Relaxed structures from a DFT study of these cases:
- tricarbonyl(1,3-cyclohexadiene)ruthenium adsorbed on a full inhibitor layer of aniline (bound by aniline → C6H6N* + ½ H2; 4.5 per nm²) on bare TiN(100)
- the reaction Ru(chd)(CO)3 → Ru(chd)(CO)2* + CO* (Ru(chd)(CO)3 = tricarbonyl(1,3-cyclohexadiene)ruthenium) at a full inhibitor layer of aniline (bound by aniline → C6H6N* + ½ H2; 4.5 per nm²) on bare TiN(100)
- the reaction [C6H6N]* + Ru(chd)(CO)3 → [C6H6N]Ru(chd)(CO)2* + CO (Ru(chd)(CO)3 = tricarbonyl(1,3-cyclohexadiene)ruthenium) at a full inhibitor layer of aniline (bound by aniline → C6H6N* + ½ H2; 4.5 per nm²) on bare TiN(100)
- the reaction Ru(chd)(CO)3 → C9H7O3Ru* + H* (by C-H scission, on the surface's metal atoms; Ru(chd)(CO)3 = tricarbonyl(1,3-cyclohexadiene)ruthenium) at a full inhibitor layer of aniline (bound by aniline → C6H6N* + ½ H2; 4.5 per nm²) on bare TiN(100)
- tricarbonyl(1,3-cyclohexadiene)ruthenium adsorbed on a full inhibitor layer of aniline (bound by aniline → C6H6N* + ½ H2; 4.5 per nm²), less one molecule per cell, on bare TiN(100)
- the reaction [C6H6N]* + Ru(chd)(CO)3 → [C6H6N]Ru(chd)(CO)2* + CO (Ru(chd)(CO)3 = tricarbonyl(1,3-cyclohexadiene)ruthenium) at a full inhibitor layer of aniline (bound by aniline → C6H6N* + ½ H2; 4.5 per nm²), less one molecule per cell, on bare TiN(100)
- the reaction Ru(chd)(CO)3 → C9H7O3Ru* + H* (by C-H scission, on the surface's metal atoms; Ru(chd)(CO)3 = tricarbonyl(1,3-cyclohexadiene)ruthenium) at a full inhibitor layer of aniline (bound by aniline → C6H6N* + ½ H2; 4.5 per nm²), less one molecule per cell, on bare TiN(100)
- the reaction Ru(chd)(CO)3 → Ru(chd)(CO)2* + CO* (Ru(chd)(CO)3 = tricarbonyl(1,3-cyclohexadiene)ruthenium) at a full inhibitor layer of aniline (bound by aniline → C6H6N* + ½ H2; 4.5 per nm²), less one molecule per cell, on bare TiN(100)

They can include metastable forms and reference structures, such as a clean host or a free molecule. Learned potentials proposed many of the starting structures, and made any amorphous part.

A slab (C51H50N87O3RuTi80), relaxed in r2SCAN+rVV10 with the first 80 atoms held:
272
Lattice="13.3585 0 0 0 13.3585 0 0 0 32.5" pbc="T T F"
N 0 0 6
N 6.679 0 6
Ti 4.676 0.668 6
Ti 11.355 0.668 6
N 2.672 1.336 6
N 9.351 1.336 6
Ti 0.668 2.004 6
Ti 7.347 2.004 6
N 5.343 2.672 6
N 12.023 2.672 6
Ti 3.34 3.34 6
Ti 10.019 3.34 6
N 1.336 4.008 6
N 8.015 4.008 6
Ti 6.011 4.676 6
Ti 12.691 4.676 6
N 4.008 5.343 6
N 10.687 5.343 6
Ti 2.004 6.011 6
Ti 8.683 6.011 6
N 0 6.679 6
N 6.679 6.679 6
Ti 4.676 7.347 6
Ti 11.355 7.347 6
N 2.672 8.015 6
N 9.351 8.015 6
Ti 0.668 8.683 6
Ti 7.347 8.683 6
N 5.343 9.351 6
N 12.023 9.351 6
Ti 3.34 10.019 6
Ti 10.019 10.019 6
N 1.336 10.687 6
N 8.015 10.687 6
Ti 6.011 11.355 6
Ti 12.691 11.355 6
N 4.008 12.023 6
N 10.687 12.023 6
Ti 2.004 12.691 6
Ti 8.683 12.691 6
Ti 0 0 8.112
Ti 6.679 0 8.112
N 4.676 0.668 8.112
N 11.355 0.668 8.112
Ti 2.672 1.336 8.112
Ti 9.351 1.336 8.112
N 0.668 2.004 8.112
N 7.347 2.004 8.112
Ti 5.343 2.672 8.112
Ti 12.023 2.672 8.112
N 3.34 3.34 8.112
N 10.019 3.34 8.112
Ti 1.336 4.008 8.112
Ti 8.015 4.008 8.112
N 6.011 4.676 8.112
N 12.691 4.676 8.112
Ti 4.008 5.343 8.112
Ti 10.687 5.343 8.112
N 2.004 6.011 8.112
N 8.683 6.011 8.112
Ti 0 6.679 8.112
Ti 6.679 6.679 8.112
N 4.676 7.347 8.112
N 11.355 7.347 8.112
Ti 2.672 8.015 8.112
Ti 9.351 8.015 8.112
N 0.668 8.683 8.112
N 7.347 8.683 8.112
Ti 5.343 9.351 8.112
Ti 12.023 9.351 8.112
N 3.34 10.019 8.112
N 10.019 10.019 8.112
Ti 1.336 10.687 8.112
Ti 8.015 10.687 8.112
N 6.011 11.355 8.112
N 12.691 11.355 8.112
Ti 4.008 12.023 8.112
Ti 10.687 12.023 8.112
N 2.004 12.691 8.112
N 8.683 12.691 8.112
N 13.356 -0.001 10.242
Ti 4.687 0.655 10.22
Ti 11.351 0.665 10.226
N 2.676 1.33 10.24
N 9.354 1.328 10.234
Ti 0.688 2.03 10.206
Ti 7.362 1.989 10.223
N 5.343 2.676 10.237
N 12.02 2.681 10.234
Ti 3.316 3.342 10.22
Ti 9.986 3.351 10.215
N 1.339 4.015 10.247
Ti 6.059 4.687 10.223
Ti 12.721 4.693 10.217
N 4.011 5.343 10.239
N 10.687 5.352 10.25
Ti 1.968 6.014 10.221
Ti 8.654 6.024 10.24
Ti 4.708 7.337 10.231
N 2.676 8.008 10.239
Ti 0.653 8.682 10.248
N 5.34 9.356 10.242
N 12.013 9.352 10.211
Ti 3.307 10.024 10.23
Ti 10.005 10.016 10.248
Ti 12.72 11.314 10.236
Ti 6.037 11.366 10.228
N 4.009 12.019 10.246
N 10.688 12.019 10.25
Ti 1.993 12.682 10.225
Ti 8.648 12.683 10.223
N 6.675 0.003 10.259
N 8.02 4.005 10.255
N 6.683 6.684 10.267
N 13.354 6.686 10.263
Ti 11.376 7.365 10.259
N 9.358 8.014 10.271
Ti 7.358 8.68 10.26
N 1.337 10.681 10.261
N 8.014 10.683 10.259
Ti 5.349 2.663 12.215
Ti 12.045 2.666 12.211
Ti 4.008 5.347 12.224
Ti 10.689 5.345 12.247
Ti 2.65 8.012 12.248
Ti 5.355 9.337 12.233
Ti 4 12.036 12.249
Ti 10.692 12.025 12.231
Ti 13.353 13.346 12.235
N 4.637 0.669 12.31
Ti 9.359 1.318 12.256
Ti 2.644 1.351 12.274
N 0.655 2 12.28
N 7.354 1.993 12.287
N 3.365 3.34 12.327
N 10.046 3.344 12.299
N 6.013 4.653 12.328
N 12.673 4.671 12.317
N 2.018 6.015 12.348
N 8.699 6.005 12.345
N 11.342 7.336 12.337
Ti 9.334 8.053 12.323
N 0.689 8.672 12.318
Ti 12.043 9.358 12.306
N 3.357 10.024 12.331
N 10.016 10.038 12.341
N 5.988 11.364 12.32
N 2 12.693 12.34
N 8.696 12.703 12.342
N 11.369 0.67 12.375
N 4.666 7.345 12.351
N 7.343 8.688 12.366
N 12.694 11.382 12.359
Ti 6.645 0.031 12.527
Ti 1.381 4.025 12.464
Ti 8.055 3.975 12.497
Ti 6.659 6.616 12.517
Ti 13.33 6.662 12.528
Ti 1.367 10.69 12.512
Ti 8.008 10.733 12.49
H 10.141 2.018 14.121
H 3.218 8.645 14.195
N 1.311 3.864 14.441
H 4.655 4.654 14.421
H 10.662 6.216 14.43
N 6.433 0.421 14.464
H 3.057 1.859 14.5
N 8.11 3.741 14.473
N 6.66 6.489 14.523
N 13.319 6.569 14.513
H 6.284 8.937 14.483
C 12.141 9.22 14.462
N 1.362 10.562 14.518
N 7.969 11.002 14.49
H 5.082 11.491 14.592
H 6.939 1.256 14.745
O 9.341 8.236 14.738
H 0.674 4.567 14.802
H 8.484 11.836 14.759
C 2.065 1.623 14.901
H 7.49 4.399 14.935
H 0.872 6.824 14.891
H 7.405 7.082 14.88
C 9.514 1.826 14.988
H 0.805 11.288 14.961
C 1.13 2.666 15.07
C 2.601 8.554 15.088
C 8.553 2.796 15.35
C 11.15 5.812 15.314
H 2.538 12.935 15.257
C 5.534 0.059 15.437
C 1.818 0.36 15.421
C 5.009 4.916 15.414
C 6.401 9.428 15.443
C 1.745 9.623 15.428
C 4.868 12.18 15.403
H 10.652 0.106 15.539
C 12.525 6.042 15.501
C 6.064 5.842 15.571
O 12.185 9.068 15.583
C 7.318 10.494 15.557
H 3.547 6.732 15.678
C 13.335 2.398 15.834
C 9.325 8.71 15.813
C 9.895 0.814 15.858
H 12.602 3.184 15.976
C 2.906 7.546 15.993
H 9.307 5.138 16.143
C 0.675 0.113 16.169
H 3.582 3.617 16.329
C 10.368 5.255 16.316
C 13.13 1.15 16.393
H 5.004 8.157 16.401
C 5.27 0.902 16.537
C 4.403 4.304 16.503
C 5.699 8.966 16.535
H 3.657 10.773 16.453
C 4.1 11.757 16.479
H 5.718 1.886 16.557
H 0.51 12.506 16.625
C 8.067 2.735 16.675
C 13.065 5.681 16.757
C 1.305 9.662 16.773
H 0.762 5.845 16.93
C 6.507 6.068 16.898
C 7.526 11.028 16.872
O 11.529 11.584 16.886
H 12.251 0.978 17
H 7.354 3.485 17.002
C 10.623 10.878 17.035
H 8.024 11.986 16.954
C 9.368 0.748 17.14
H 7.323 6.768 17.055
H 0.661 10.477 17.084
C 2.449 7.6 17.301
C 8.467 1.735 17.541
C 10.927 4.867 17.528
Ru 9.391 9.553 17.479
C 4.471 0.486 17.586
C 3.899 12.574 17.583
C 12.284 5.097 17.739
H 11.34 7.562 17.712
C 1.667 8.688 17.684
C 4.836 4.57 17.798
C 5.867 9.511 17.801
H 9.678 13.329 17.827
C 5.897 5.458 17.979
H 2.717 6.823 18.006
C 6.775 10.545 17.955
H 10.312 4.408 18.292
H 4.293 1.163 18.416
C 10.832 8.245 18.382
H 3.293 12.233 18.413
H 8.058 1.714 18.546
H 4.359 4.095 18.646
H 9.078 6.888 18.617
H 5.289 9.141 18.64
H 12.745 4.81 18.677
H 1.319 8.766 18.708
H 12.528 9.479 18.706
C 9.526 7.848 18.847
H 6.884 11.039 18.914
H 6.257 5.677 18.98
C 11.742 9.019 19.307
C 8.821 8.868 19.518
C 9.51 10.112 19.656
H 7.776 8.74 19.773
H 11.406 11.078 19.925
H 12.244 8.321 19.99
H 8.928 10.952 20.025
C 10.965 10.092 20.085
H 11.019 9.902 21.164

A slab (C51H50N87O3RuTi80), relaxed in r2SCAN+rVV10 with the first 80 atoms held:
272
Lattice="13.3585 0 0 0 13.3585 0 0 0 32.5" pbc="T T F"
N 0 0 6
N 6.679 0 6
Ti 4.676 0.668 6
Ti 11.355 0.668 6
N 2.672 1.336 6
N 9.351 1.336 6
Ti 0.668 2.004 6
Ti 7.347 2.004 6
N 5.343 2.672 6
N 12.023 2.672 6
Ti 3.34 3.34 6
Ti 10.019 3.34 6
N 1.336 4.008 6
N 8.015 4.008 6
Ti 6.011 4.676 6
Ti 12.691 4.676 6
N 4.008 5.343 6
N 10.687 5.343 6
Ti 2.004 6.011 6
Ti 8.683 6.011 6
N 0 6.679 6
N 6.679 6.679 6
Ti 4.676 7.347 6
Ti 11.355 7.347 6
N 2.672 8.015 6
N 9.351 8.015 6
Ti 0.668 8.683 6
Ti 7.347 8.683 6
N 5.343 9.351 6
N 12.023 9.351 6
Ti 3.34 10.019 6
Ti 10.019 10.019 6
N 1.336 10.687 6
N 8.015 10.687 6
Ti 6.011 11.355 6
Ti 12.691 11.355 6
N 4.008 12.023 6
N 10.687 12.023 6
Ti 2.004 12.691 6
Ti 8.683 12.691 6
Ti 0 0 8.112
Ti 6.679 0 8.112
N 4.676 0.668 8.112
N 11.355 0.668 8.112
Ti 2.672 1.336 8.112
Ti 9.351 1.336 8.112
N 0.668 2.004 8.112
N 7.347 2.004 8.112
Ti 5.343 2.672 8.112
Ti 12.023 2.672 8.112
N 3.34 3.34 8.112
N 10.019 3.34 8.112
Ti 1.336 4.008 8.112
Ti 8.015 4.008 8.112
N 6.011 4.676 8.112
N 12.691 4.676 8.112
Ti 4.008 5.343 8.112
Ti 10.687 5.343 8.112
N 2.004 6.011 8.112
N 8.683 6.011 8.112
Ti 0 6.679 8.112
Ti 6.679 6.679 8.112
N 4.676 7.347 8.112
N 11.355 7.347 8.112
Ti 2.672 8.015 8.112
Ti 9.351 8.015 8.112
N 0.668 8.683 8.112
N 7.347 8.683 8.112
Ti 5.343 9.351 8.112
Ti 12.023 9.351 8.112
N 3.34 10.019 8.112
N 10.019 10.019 8.112
Ti 1.336 10.687 8.112
Ti 8.015 10.687 8.112
N 6.011 11.355 8.112
N 12.691 11.355 8.112
Ti 4.008 12.023 8.112
Ti 10.687 12.023 8.112
N 2.004 12.691 8.112
N 8.683 12.691 8.112
N 13.353 0.006 10.235
Ti 4.699 0.657 10.215
Ti 11.33 0.672 10.225
N 2.685 1.333 10.234
Ti 0.682 2.031 10.216
Ti 7.356 1.996 10.23
N 5.342 2.678 10.247
N 12.015 2.682 10.231
Ti 9.979 3.346 10.233
Ti 3.322 3.354 10.231
Ti 6.051 4.682 10.228
Ti 12.727 4.687 10.224
N 4.01 5.341 10.245
N 10.68 5.347 10.247
Ti 1.968 5.997 10.224
Ti 8.637 6.014 10.224
Ti 4.71 7.325 10.22
Ti 11.379 7.339 10.213
N 2.682 8.005 10.236
N 9.356 8.009 10.244
Ti 0.671 8.671 10.22
Ti 7.347 8.676 10.222
N 12.015 9.348 10.232
N 5.336 9.362 10.241
Ti 3.304 10.034 10.231
Ti 9.982 10.035 10.23
Ti 12.732 11.333 10.222
Ti 6.054 11.371 10.221
N 4.016 12.02 10.24
N 10.688 12.022 10.248
Ti 1.995 12.679 10.221
Ti 8.651 12.706 10.238
N 6.676 0.005 10.261
N 9.35 1.338 10.265
N 1.342 4.01 10.253
N 8.012 4.007 10.261
N 0 6.682 10.258
N 6.678 6.682 10.253
N 1.34 10.679 10.253
N 8.013 10.685 10.254
Ti 2.693 1.367 12.234
Ti 5.359 2.652 12.247
Ti 12.069 2.75 12.213
Ti 10.675 5.366 12.224
Ti 2.667 8.022 12.213
Ti 9.346 8.035 12.248
Ti 12.051 9.325 12.216
Ti 5.349 9.359 12.223
Ti 10.676 11.928 12.235
Ti 3.981 12.028 12.234
Ti 0.077 13.32 12.214
N 4.652 0.667 12.329
N 0.662 1.994 12.306
N 7.344 2.003 12.346
N 10.032 3.356 12.338
N 5.998 4.68 12.327
Ti 4.008 5.326 12.251
N 2.026 6.011 12.325
N 4.667 7.366 12.304
N 11.336 7.35 12.334
N 0.68 8.667 12.296
N 7.344 8.675 12.292
N 12.689 11.35 12.347
N 2.016 12.698 12.348
N 8.7 12.687 12.315
N 11.416 0.652 12.36
Ti 9.263 1.379 12.371
N 3.36 3.332 12.355
N 12.677 4.694 12.37
N 8.689 6.031 12.355
N 3.341 10.013 12.376
N 10.028 10.015 12.357
N 5.992 11.358 12.352
Ti 1.364 3.989 12.521
Ti 8.003 4.044 12.535
Ti 6.644 6.709 12.545
Ti 13.339 6.656 12.521
Ti 1.346 10.658 12.53
Ti 8.009 10.674 12.518
Ti 6.629 13.328 12.544
H 10.97 0.771 13.315
H 1.791 1.252 14.216
H 3.853 6.483 14.219
H 11.594 2.556 14.36
H 5.436 3.459 14.412
H 10.018 8.932 14.436
N 6.673 0.12 14.491
N 1.312 3.882 14.486
N 8.068 3.979 14.508
N 6.529 6.747 14.5
N 0.071 6.916 14.503
N 7.851 10.516 14.473
N 1.083 10.633 14.505
H 7.407 0.794 14.689
C 9.863 1.182 14.653
H 0.664 7.725 14.68
H 3.346 9.227 14.745
H 0.193 11.075 14.706
H 7.1 11.106 14.822
H 8.927 1.675 14.926
H 8.974 4.268 14.87
H 1.005 4.771 14.869
H 11.755 4.846 14.904
H 7.438 6.926 14.925
H 4.333 12.226 14.913
H 11.214 11.359 15.117
H 9.031 12.553 15.102
C 1.892 1.639 15.225
C 11.028 2.022 15.163
C 4.248 6.221 15.195
C 11.167 12.443 15.203
C 9.928 13.158 15.168
C 9.372 8.805 15.303
C 5.915 3.223 15.361
C 8.243 9.637 15.449
C 1.563 2.984 15.487
C 7.272 3.547 15.543
C 5.616 6.408 15.468
C 12.311 13.219 15.561
C 12.964 6.442 15.708
C 2.83 9.411 15.683
C 1.641 10.164 15.673
H 13.303 12.798 15.663
C 6.188 13.012 15.691
H 10.655 2.847 15.77
C 12.071 5.357 15.81
C 4.956 12.354 15.799
C 12.035 1.215 15.939
H 2.299 5.849 15.955
H 2.34 13.057 15.98
C 2.13 0.728 16.239
H 4.081 2.576 16.235
C 3.348 5.908 16.201
H 10.657 7.349 16.202
C 9.769 7.952 16.329
H 12.859 1.779 16.357
C 5.125 2.794 16.412
C 7.523 9.55 16.66
H 7.885 0.357 16.809
C 1.464 3.35 16.848
C 6.023 6.23 16.805
H 4.306 8.399 16.847
H 6.648 10.178 16.794
C 7.784 3.426 16.85
C 0.044 7.037 16.91
H 0.755 7.852 16.855
C 3.377 8.955 16.872
C 1.029 10.424 16.919
H 0.094 10.978 16.944
C 6.937 13.195 16.871
H 8.817 3.706 17.032
H 7.073 6.338 17.04
C 4.48 11.947 17.037
H 10.945 4.093 17.131
H 1.158 4.358 17.1
C 11.628 4.929 17.056
H 3.503 11.494 17.108
Ru 11.021 13.169 17.304
C 3.768 5.742 17.511
C 9.058 7.895 17.519
C 2.071 1.119 17.57
C 5.653 2.682 17.693
C 7.932 8.703 17.67
C 5.121 5.903 17.799
C 1.722 2.438 17.858
C 6.986 3.01 17.903
C 12.948 6.603 18.141
C 2.76 9.218 18.091
C 1.582 9.962 18.103
C 6.473 12.754 18.094
C 12.048 5.544 18.229
C 10.097 11.734 18.186
C 5.232 12.131 18.19
C 10.181 1.222 18.272
H 3.056 5.501 18.291
H 9.385 7.238 18.316
H 2.271 0.409 18.361
H 5.026 2.346 18.509
H 7.363 8.674 18.593
C 12.411 12.949 18.567
H 5.481 5.763 18.812
O 9.568 10.941 18.817
O 9.866 2.107 18.934
H 1.637 2.761 18.89
H 7.416 2.939 18.895
H 13.305 7.097 19.038
H 3.196 8.854 19.012
H 1.083 10.182 19.04
H 7.077 12.914 18.981
H 4.847 11.798 19.146
H 11.688 5.193 19.188
O 13.206 12.819 19.384

A slab (C42H42N87Ti80), relaxed in r2SCAN+rVV10 with the first 80 atoms held:
251
Lattice="13.3585 0 0 0 13.3585 0 0 0 27.5" pbc="T T F"
N 0 0 6
N 6.679 0 6
Ti 4.676 0.668 6
Ti 11.355 0.668 6
N 2.672 1.336 6
N 9.351 1.336 6
Ti 0.668 2.004 6
Ti 7.347 2.004 6
N 5.343 2.672 6
N 12.023 2.672 6
Ti 3.34 3.34 6
Ti 10.019 3.34 6
N 1.336 4.008 6
N 8.015 4.008 6
Ti 6.011 4.676 6
Ti 12.691 4.676 6
N 4.008 5.343 6
N 10.687 5.343 6
Ti 2.004 6.011 6
Ti 8.683 6.011 6
N 0 6.679 6
N 6.679 6.679 6
Ti 4.676 7.347 6
Ti 11.355 7.347 6
N 2.672 8.015 6
N 9.351 8.015 6
Ti 0.668 8.683 6
Ti 7.347 8.683 6
N 5.343 9.351 6
N 12.023 9.351 6
Ti 3.34 10.019 6
Ti 10.019 10.019 6
N 1.336 10.687 6
N 8.015 10.687 6
Ti 6.011 11.355 6
Ti 12.691 11.355 6
N 4.008 12.023 6
N 10.687 12.023 6
Ti 2.004 12.691 6
Ti 8.683 12.691 6
Ti 0 0 8.112
Ti 6.679 0 8.112
N 4.676 0.668 8.112
N 11.355 0.668 8.112
Ti 2.672 1.336 8.112
Ti 9.351 1.336 8.112
N 0.668 2.004 8.112
N 7.347 2.004 8.112
Ti 5.343 2.672 8.112
Ti 12.023 2.672 8.112
N 3.34 3.34 8.112
N 10.019 3.34 8.112
Ti 1.336 4.008 8.112
Ti 8.015 4.008 8.112
N 6.011 4.676 8.112
N 12.691 4.676 8.112
Ti 4.008 5.343 8.112
Ti 10.687 5.343 8.112
N 2.004 6.011 8.112
N 8.683 6.011 8.112
Ti 0 6.679 8.112
Ti 6.679 6.679 8.112
N 4.676 7.347 8.112
N 11.355 7.347 8.112
Ti 2.672 8.015 8.112
Ti 9.351 8.015 8.112
N 0.668 8.683 8.112
N 7.347 8.683 8.112
Ti 5.343 9.351 8.112
Ti 12.023 9.351 8.112
N 3.34 10.019 8.112
N 10.019 10.019 8.112
Ti 1.336 10.687 8.112
Ti 8.015 10.687 8.112
N 6.011 11.355 8.112
N 12.691 11.355 8.112
Ti 4.008 12.023 8.112
Ti 10.687 12.023 8.112
N 2.004 12.691 8.112
N 8.683 12.691 8.112
N 13.356 0.005 10.248
Ti 4.691 0.651 10.226
Ti 11.367 0.663 10.242
N 9.357 1.331 10.241
Ti 0.674 2.022 10.222
Ti 7.354 1.998 10.227
N 5.342 2.675 10.242
Ti 3.323 3.344 10.226
Ti 9.999 3.36 10.237
N 1.341 4.009 10.25
Ti 6.056 4.687 10.229
Ti 12.717 4.675 10.233
N 4.01 5.342 10.244
N 10.686 5.344 10.244
Ti 1.962 6.009 10.221
Ti 8.646 6 10.223
Ti 4.701 7.331 10.215
Ti 11.384 7.326 10.22
N 2.678 8.009 10.233
N 9.358 8.009 10.245
Ti 0.67 8.683 10.22
Ti 7.347 8.679 10.227
N 5.336 9.358 10.239
N 12.013 9.351 10.237
Ti 3.308 10.034 10.225
Ti 9.984 10.039 10.227
Ti 12.729 11.347 10.229
Ti 6.054 11.363 10.233
N 4.01 12.021 10.249
N 10.689 12.024 10.249
Ti 1.978 12.686 10.237
Ti 8.647 12.68 10.219
N 6.676 0.003 10.259
N 2.676 1.331 10.25
N 12.017 2.677 10.254
N 8.021 4 10.258
N 6.679 6.684 10.258
N 13.357 6.681 10.253
N 1.337 10.683 10.255
N 8.015 10.681 10.257
Ti 9.357 1.339 12.231
Ti 5.345 2.659 12.224
Ti 4.013 5.348 12.237
Ti 2.659 8.012 12.219
Ti 9.354 8.016 12.228
Ti 5.342 9.338 12.217
Ti 12.035 9.349 12.222
Ti 3.991 12.034 12.248
Ti 10.684 12.024 12.243
N 4.642 0.666 12.322
Ti 2.648 1.358 12.277
N 0.662 1.998 12.276
N 7.356 2 12.307
Ti 12.05 2.66 12.272
N 3.368 3.339 12.344
N 6.009 4.681 12.338
N 12.684 4.669 12.33
Ti 10.682 5.356 12.254
N 2.013 6.029 12.345
N 8.694 6.019 12.326
N 4.651 7.35 12.324
N 11.345 7.356 12.32
N 0.669 8.679 12.298
N 7.348 8.675 12.31
N 10.023 10.008 12.349
N 6.008 11.346 12.35
N 2.008 12.686 12.332
N 8.702 12.696 12.329
Ti 13.351 13.344 12.299
N 11.346 0.663 12.367
N 10.033 3.334 12.359
Ti 1.396 4.05 12.436
N 3.353 10.011 12.353
N 12.676 11.352 12.362
Ti 8.033 3.991 12.529
Ti 6.66 6.681 12.498
Ti 13.326 6.667 12.496
Ti 1.354 10.662 12.505
Ti 8.04 10.676 12.536
Ti 6.661 13.351 12.512
N 6.521 0.283 14.455
H 9.43 1.725 14.525
N 7.959 3.966 14.498
N 1.44 4.141 14.512
H 4.92 4.827 14.507
H 10.932 5.255 14.47
N 13.203 6.748 14.484
N 6.613 6.911 14.491
H 2.826 8.404 14.481
N 1.279 10.613 14.489
N 7.971 10.685 14.514
H 10.653 10.727 14.518
H 5.051 11.396 14.553
H 0.761 4.882 14.718
H 7.087 1.073 14.754
H 7.428 4.787 14.782
H 7.221 7.673 14.784
H 7.004 10.743 14.823
H 0.713 11.389 14.803
C 0.992 2.926 14.897
H 0.646 7.23 14.89
C 1.896 1.824 14.964
H 2.963 2.03 14.998
C 0.038 0.28 15.053
C 1.42 0.526 15.06
C 12.97 2.666 15.14
C 10.939 6.118 15.145
H 2.124 13.062 15.137
C 12.515 1.366 15.181
H 12.982 12.649 15.202
H 11.462 1.171 15.329
H 12.288 3.502 15.273
C 12.126 6.852 15.335
C 2.415 8.689 15.448
C 4.984 12.029 15.436
C 9.032 2.025 15.494
C 5.05 5.316 15.469
C 10.194 10.974 15.471
C 5.72 13.232 15.484
C 8.293 3.216 15.595
C 5.927 6.417 15.573
C 1.649 9.863 15.566
C 8.79 10.931 15.587
H 8.929 5.765 15.763
C 9.825 6.335 15.948
H 3.318 7.015 16.412
C 12.167 7.726 16.439
H 9.823 0.291 16.477
H 3.761 3.932 16.461
H 3.808 10.608 16.512
H 12.071 11.163 16.467
C 9.296 1.23 16.6
C 4.433 4.774 16.587
C 2.744 7.92 16.553
H 13.082 8.272 16.632
C 10.994 11.201 16.58
C 4.292 11.573 16.551
C 5.637 0.636 16.669
H 6.18 1.573 16.723
C 7.891 3.604 16.894
C 6.113 6.966 16.862
C 1.293 10.255 16.877
C 8.243 11.142 16.873
H 7.327 4.521 17.015
C 9.872 7.242 16.998
H 6.76 7.833 16.967
H 7.163 11.127 16.991
H 0.767 11.196 17.012
C 11.065 7.912 17.253
H 9.006 7.395 17.628
C 4.242 12.326 17.716
C 4.909 0.192 17.757
C 2.351 8.308 17.829
C 10.441 11.416 17.836
C 8.881 1.627 17.865
C 4.662 5.306 17.852
C 8.192 2.83 17.999
C 5.502 6.412 17.973
C 1.638 9.495 17.979
C 9.054 11.378 17.968
H 11.132 8.605 18.082
H 3.695 11.96 18.577
H 4.875 0.801 18.653
H 9.09 1.004 18.725
H 4.185 4.876 18.724
H 2.612 7.701 18.686
H 11.076 11.593 18.696
H 5.678 6.855 18.947
H 8.595 11.54 18.937
H 7.866 3.163 18.978
H 1.345 9.832 18.968
